| compound | system | functional | remark | chain tilt with respect to the substrate normal [degrees] |
|---|---|---|---|---|
| bare β-Ga2O3(010) | ordered monolayer of the phosphonic acid C6H7O3P (R-PO(OH)2 → RPO3H* + H*, R = phenyl, H* on a surface anion), 1.46 molecules per nm², 1 per cell | rev-vdW-DF2 | this kind of calculation missed its lab check; such tilts were far too large; protons moved, so the layer isn't quite the equation's product | 80 |